optB88-vdW run on cubic Sc-Ir-Cd compound ScIr2Cd in Fm-3m, #225 finished: density of states within about 0.2 eV of the Fermi energy = 0.504 states/eV per atom, average Fermi velocity = 6.417 10⁵ m/s
LDA run on hexagonal titanium nickel germanide TiNiGe in P-62m, #189 finished: density of states within about 0.2 eV of the Fermi energy = 0.687 states/eV per atom